First-principles data

| crystal | system | method | remark | Hf 4f7/2 BE shift from the substrate signal [eV] | initial-state Hf 4f7/2 chemical shift referenced to the substrate signal [eV] | ΔBE_final(Hf 4f7/2) vs. substrate peak [eV] |
|---|---|---|---|---|---|---|
| HfO₂(001) (monoclinic, clean surface) | surface Hf atom (bonded to 4 O, and to 2 O of the adsorbate; 0.9 Å below the adsorbate-free surface's top heavy atom) beside intact adsorbed RuO4, adsorbed at an areal density of 0.95/nm² | r²SCAN ΔSCF on r²SCAN+rVV10 geometries | its lab check passed, but had no case like this; the surface is metastable, as it has a lower form; a bond of the surface opens; less sure for a transition metal in a compound | -0.07 | -0.23 | 0.16 |